First-principles data

PuMnTl2Cl8 (P-1, #2) / r2SCAN+U / thallium electric field gradient (Vzz) 5.07 ×10²¹ V/m² / EFG asymmetry parameter η at the Tl site 0.81 / manganese electric field gradient (Vzz) -6.06 ×10²¹ V/m² / EFG asymmetry parameter η at the Mn site 0.38 / absolute value of eQV_zz/h at the manganese nucleus 48.4 MHz / highest Mn NQR frequency 14.1 MHz
Sr2RaP2 (P-3m1, #164) / r2SCAN+rVV10 / phosphorus electric field gradient (Vzz) 0.82 ×10²¹ V/m² / EFG asymmetry parameter η at the P site 0.00
Cr2Sc2Ge2C (C2/m, #12) / r2SCAN / carbon electric field gradient (Vzz) -2.90 ×10²¹ V/m² / EFG asymmetry parameter η at the C site 0.41
LaCaKCl6 (P-31c, #163) / r2SCAN+rVV10 / chlorine electric field gradient (Vzz) -2.78 ×10²¹ V/m² / EFG asymmetry parameter η at the Cl site 0.19 / absolute value of eQV_zz/h at the chlorine nucleus 5.49 MHz / highest Cl NQR frequency 2.76 MHz
Cs3Mg2PaS6 (C2/m) / r2SCAN+rVV10 / magnesium electric field gradient (Vzz) 0.23 ×10²¹ V/m² / EFG asymmetry parameter η at the Mg site 0.35 / absolute value of eQV_zz/h at the magnesium nucleus 1.12 MHz / highest Mg NQR frequency 0.328 MHz / protactinium electric field gradient (Vzz) 15.8 ×10²¹ V/m² / EFG asymmetry parameter η at the Pa site 0.05
Pt3Rh2Ru4 (C2/m, #12) / r2SCAN / rhodium electric field gradient (Vzz) -1.34 ×10²¹ V/m² / EFG asymmetry parameter η at the Rh site 0.36
RhCoMg2As2 (Ibam, #72) / r2SCAN / magnesium electric field gradient (Vzz) -1.28 ×10²¹ V/m² / EFG asymmetry parameter η at the Mg site 0.07 / absolute value of eQV_zz/h at the magnesium nucleus 6.15 MHz / highest Mg NQR frequency 1.84 MHz / cobalt electric field gradient (Vzz) 1.37 ×10²¹ V/m² / EFG asymmetry parameter η at the Co site 0.08
LaNiCu2 (P-1) / r2SCAN / lanthanum electric field gradient (Vzz) -14.4 ×10²¹ V/m² / EFG asymmetry parameter η at the La site 0.61 / absolute value of eQV_zz/h at the lanthanum nucleus 71.5 MHz / highest La NQR frequency 14.7 MHz / nickel electric field gradient (Vzz) 6.82 ×10²¹ V/m² / EFG asymmetry parameter η at the Ni site 0.41
C14H24Cl12MnN8Nb6 (Fm-3m, #225) / r2SCAN+rVV10 / manganese electric field gradient (Vzz) 0.00 ×10²¹ V/m² / niobium electric field gradient (Vzz) -21.9 ×10²¹ V/m² / EFG asymmetry parameter η at the Nb site 0.00 / absolute value of eQV_zz/h at the niobium nucleus 169 MHz / highest Nb NQR frequency 28.2 MHz / hydrogen electric field gradient (Vzz) 2.73 ×10²¹ V/m²
Pt4TiSr2Ge3 (P-4m2, #115) / r2SCAN / strontium electric field gradient (Vzz) 2.65 ×10²¹ V/m² / EFG asymmetry parameter η at the Sr site 0.38 / absolute value of eQV_zz/h at the strontium nucleus 19.5 MHz / highest Sr NQR frequency 3.22 MHz / titanium electric field gradient (Vzz) 0.91 ×10²¹ V/m² / EFG asymmetry parameter η at the Ti site 0.00
Sc2Zr2CBi2 (I4/mmm, #139) / r2SCAN / scandium electric field gradient (Vzz) -5.31 ×10²¹ V/m² / EFG asymmetry parameter η at the Sc site 0.00 / absolute value of eQV_zz/h at the scandium nucleus 28.2 MHz / highest Sc NQR frequency 6.05 MHz / zirconium electric field gradient (Vzz) -26.8 ×10²¹ V/m² / EFG asymmetry parameter η at the Zr site 0.08
Zr5Si3P (P63/mcm, #193) / r2SCAN / silicon electric field gradient (Vzz) 3.05 ×10²¹ V/m² / EFG asymmetry parameter η at the Si site 0.76 / phosphorus electric field gradient (Vzz) 4.26 ×10²¹ V/m² / EFG asymmetry parameter η at the P site 0.00
PtPdMg (P63/mmc, #194) / r2SCAN / magnesium electric field gradient (Vzz) 0.59 ×10²¹ V/m² / EFG asymmetry parameter η at the Mg site 0.00 / absolute value of eQV_zz/h at the magnesium nucleus 2.84 MHz / highest Mg NQR frequency 0.851 MHz / palladium electric field gradient (Vzz) 5.17 ×10²¹ V/m² / EFG asymmetry parameter η at the Pd site 0.00
Ir2ZrCa (P4/mmm, #123) / r2SCAN / calcium electric field gradient (Vzz) -2.19 ×10²¹ V/m² / EFG asymmetry parameter η at the Ca site 0.00 / absolute value of eQV_zz/h at the calcium nucleus 2.16 MHz / highest Ca NQR frequency 0.464 MHz / zirconium electric field gradient (Vzz) -0.92 ×10²¹ V/m² / EFG asymmetry parameter η at the Zr site 0.00
Cu4LaAsP2 (P4/nmm, #129) / r2SCAN / lanthanum electric field gradient (Vzz) -1.32 ×10²¹ V/m² / EFG asymmetry parameter η at the La site 0.00 / absolute value of eQV_zz/h at the lanthanum nucleus 6.57 MHz / highest La NQR frequency 1.41 MHz / copper electric field gradient (Vzz) -1.03 ×10²¹ V/m² / EFG asymmetry parameter η at the Cu site 0.30
ScCoTlCl6 (C2, #5) / r2SCAN+U+rVV10 / thallium electric field gradient (Vzz) -5.33 ×10²¹ V/m² / EFG asymmetry parameter η at the Tl site 0.01 / cobalt electric field gradient (Vzz) 8.11 ×10²¹ V/m² / EFG asymmetry parameter η at the Co site 0.22 / absolute value of eQV_zz/h at the cobalt nucleus 82.4 MHz / highest Co NQR frequency 17.6 MHz
VFe4Zn (F-43m) / r2SCAN / vanadium electric field gradient (Vzz) 0.00 ×10²¹ V/m² / iron electric field gradient (Vzz) -10.4 ×10²¹ V/m² / EFG asymmetry parameter η at the Fe site 0.00 / zinc electric field gradient (Vzz) 0.00 ×10²¹ V/m²
ZrNb3Ga2C2 (P3m1) / r2SCAN / zirconium electric field gradient (Vzz) 3.99 ×10²¹ V/m² / EFG asymmetry parameter η at the Zr site 0.00 / absolute value of eQV_zz/h at the zirconium nucleus 17.0 MHz / highest Zr NQR frequency 5.09 MHz
La3ZrIn12 (P4/mmm) / r2SCAN / zirconium electric field gradient (Vzz) -4.75 ×10²¹ V/m² / EFG asymmetry parameter η at the Zr site 0.00 / absolute value of eQV_zz/h at the zirconium nucleus 20.2 MHz / highest Zr NQR frequency 6.07 MHz
AlNiSc4 (F-43m, #216) / r2SCAN / nickel electric field gradient (Vzz) 7.10 ×10²¹ V/m² / EFG asymmetry parameter η at the Ni site 0.00 / absolute value of eQV_zz/h at the nickel nucleus 27.8 MHz / highest Ni NQR frequency 13.9 MHz / aluminum electric field gradient (Vzz) 1.18 ×10²¹ V/m² / EFG asymmetry parameter η at the Al site 0.00
AgPd2Te3 (P-3m1) / r2SCAN / silver electric field gradient (Vzz) -1.95 ×10²¹ V/m² / EFG asymmetry parameter η at the Ag site 0.00 / tellurium electric field gradient (Vzz) 13.5 ×10²¹ V/m² / EFG asymmetry parameter η at the Te site 0.84
ScAg3Y2Te6 (C2/m, #12) / r2SCAN+rVV10 / yttrium electric field gradient (Vzz) -1.30 ×10²¹ V/m² / EFG asymmetry parameter η at the Y site 0.06 / scandium electric field gradient (Vzz) 0.91 ×10²¹ V/m² / EFG asymmetry parameter η at the Sc site 0.07 / absolute value of eQV_zz/h at the scandium nucleus 4.82 MHz / highest Sc NQR frequency 1.03 MHz
Y2InNpO8 (Cmmm) / r2SCAN / neptunium electric field gradient (Vzz) 33.1 ×10²¹ V/m² / EFG asymmetry parameter η at the Np site 0.86
Zn2KCl5 (P21/m, #11) / r2SCAN+rVV10 / potassium electric field gradient (Vzz) -1.32 ×10²¹ V/m² / EFG asymmetry parameter η at the K site 0.88 / absolute value of eQV_zz/h at the potassium nucleus 1.92 MHz / highest K NQR frequency 1.08 MHz / zinc electric field gradient (Vzz) -5.41 ×10²¹ V/m² / EFG asymmetry parameter η at the Zn site 0.53